DFT results

Sn_W substitutional defect in amorphous Ni$_{55}$W$_{45}$, site average
functional: PBEsol on r²SCAN geometries
remark: the same calculation in r2SCAN missed its lab check; a learned potential made the glass; only 1 site gave a value; sites were chosen for an easy hop of the host's atom
ΔQ relative to W self-diffusion (ΔE$_m$ − E$_b$, vacancy mechanism, E$_b$ > 0 for attraction): -1.34 eV

B_W substitutional defect in amorphous WN, site average
functional: RPBE on r²SCAN geometries
remark: not checked against measurements; a learned potential made the glass; some hops differ from the host atom's; only 1 site gave a value; sites were chosen for an easy hop of the host's atom
ΔQ relative to W self-diffusion (ΔE$_m$ − E$_b$, vacancy mechanism, E$_b$ > 0 for attraction): 1.15 eV